Computed values

When orthorhombic SnCd$_3$S$_2$TeSe (Pmm2, No. 25) is calculated with PET-OMat-S (machine-learned potential), the mixing enthalpy with respect to Pmm2 Cd$_3$SnS$_2$Se$_2$ and Pmm2 Cd$_3$SnS$_2$Te$_2$ is 7.731 meV/atom.